Computed values

At the r2SCAN meta-GGA level, Si4SnGe3 (space group P-43m) shows a density of 4.102 g/cm³, a mean distance to the nearest neighbour of 2.440 Å, a lattice constant a of 5.664 Å, a mean distance from Sn to its 4 nearest neighbours of 2.539 Å and a mean distance from Ge to its 4 nearest neighbours of 2.425 Å.
According to DFT (PBEsol), a Sb dopant on a Ge site (SbGe) in rhombohedral CsGeBr3 (1/7 substitution) has a substitution energy of 1.12 eV.